Calculated properties

thortveitite-type Sc2Ge2O7 in C2/m, -1.5% biaxial strain in the (100) plane / MACE-MPA-0+D3(BJ) (machine-learned potential) / minimum optical phonon frequency ω_min at the Γ point (imaginary modes negative): -51.93 cm⁻¹
ordered Cs0.5Rb0.5AgBr0.5Cl1.5 in Cm / GGA-PBEsol / hole eff. mass (directional harmonic avg.): 1.620 m_e / Voigt–Reuss–Hill shear modulus: 5.96 GPa / Hill Young's modulus EH: 16.13 GPa / ν_VRH: 0.353 / polycrystalline longitudinal sound velocity: 2.512 km s⁻¹
PbZn4Se2Te3 in R3m, on the lattice of CdZn4Se2Te3 / HSE / calculated smallest direct gap: 1.770 eV
half-Heusler NaZnSb / r²SCAN / unit-cell edge length a: 6.515 Å / ρ_calc: 5.048 g/cm3 / average nearest-neighbor distance ⟨dNN⟩: 2.821 Å
CuRh2Zn in I-4m2 / DFT-LDA / heat of formation: -0.07 eV per atom
Y6Si3Te2S in C2/m / HSE12 / electronic DOS in a window of about ±0.4 eV centered on the Fermi energy: 0.177 states/eV per atom / largest normal-mode wavenumber at the simulation cell's Brillouin-zone center: 276.3 cm⁻¹
Au2ZnSiS4 in Pmn21, -2.4% biaxial strain in the (001) plane / r²SCAN0 / calculated energy gap: 3.36 eV
Y2MnRe3Al4C2 in Fmmm, on the lattice of Y2MnFe3Al4C2 / GGA-PBEsol / total magnetic moment per atom: 0.09 μB per atom
ordered Cd0.5Hg0.5S0.5Te0.5 in Cm, +2.4% shear strain between [010] and [001] / PET-OMAD-S (machine-learned potential) / minimum optical phonon frequency ω_min at the Γ point (imaginary modes negative): 19.84 cm⁻¹
WCo2 in Immm / SevenNet-0 (machine-learned potential) / minimum optical phonon frequency ω_min at the Γ point (imaginary modes negative): 121.1 cm⁻¹
CuAlF6 in R-3 / GGA-PBEsol / Voigt–Reuss–Hill shear modulus: 51.01 GPa / Hill Young's modulus EH: 114.0 GPa / elastic modulus C11: 100.8 GPa / elastic modulus C12: -11.20 GPa / elastic modulus C13: 42.27 GPa / elastic modulus C33: 144.0 GPa
ScAgGa in P-6m2 / HISS / Debye temperature from elastic constants: 365.1 K
Sr2Mg3O5 in Immm, +1.6% uniaxial strain along [001], other dimensions held / r²SCAN / strain energy: 2.368 meV per atom / uniaxial stress (tension positive): 3.591 GPa
La4S2TeSeH4 in C2/m, +2.4% biaxial strain in the (001) plane, other dimensions held / TPSSh / calculated smallest direct gap: 2.720 eV
Rb4GaI5 in I4 / GGA-PBEsol / hole eff. mass (directional harmonic avg.): 1.724 m_e / Voigt–Reuss–Hill shear modulus: 5.32 GPa / Hill Young's modulus EH: 13.80 GPa / elastic modulus C11: 25.90 GPa / elastic modulus C12: 6.61 GPa
Ru5Ge2Si3 in P4/mmm / GGA-PBEsol / elastic modulus C33: 473.4 GPa / elastic modulus C44: 73.94 GPa / ν_VRH: 0.323 / polycrystalline longitudinal sound velocity: 6.475 km s⁻¹ / transverse wave speed cT in a polycrystalline solid: 3.315 km s⁻¹ / Debye temperature from elastic constants: 472.6 K